Computed values

HfTaSe3Te (Pm, monoclinic), Te_Se^0 defect (site 4 of 6), 24 atoms per supercell | GGA-PBE | density of states within about 0.4 eV of the Fermi level: 0.418 states/eV per atom
GeSiO4 (Cmmm, orthorhombic), (010)-oriented surface, 6.1 Å thick | GGA-PBEsol | electron affinity: 5.44 eV
LiAgCl2 (P4/mmm, tetragonal) | GGA-PBEsol | volume: 19.0 Å³/atom
La3Pb7 (Cmmm) | r²SCAN | volume: 30.9 Å³/atom
Ge6Si (C2/m, monoclinic), Ge_Si^0 defect, 56 atoms per supercell | PW91 | calculated gap between filled and empty levels: 0.000 eV
GeSiN2O (Cc) | r²SCAN | calculated widest gap near the Fermi level: 4.641 eV | calculated gap between filled and empty levels: 4.641 eV
Cd2MnS3 (Imm2, orthorhombic), (010)-oriented surface, 12.1 Å thick | GGA-PBE (remark: doubtful: it includes the strain energy of another functional's geometry) | surface energy: 0.37 J/m2
Sr2HfO4 (Pbam), (010) surface, 15.5 Å film | GGA-PBE | surface energy: 1.10 J/m2
Hf2ZrS4Se2 (C2/m, monoclinic), 2D sheet, 2L | rev-vdW-DF2 | ionization energy: 6.11 eV
Y2C2IBr (Cm), sheet, 2 layers | PBE+D3(BJ) (remark: doubtful) | work function: 4.51 eV
SrGa2H2 (P-3m1, trigonal), (11-20)-oriented surface, 8.9 Å thick | GGA-PBE | surface energy: 0.92 J/m2
PAsO4 (Pnma, orthorhombic), phosphorus-site vanadium, on 1 of 8 sublattice sites | r2SCAN+D3(BJ) (remark: doubtful) | substitution energy: -0.18 eV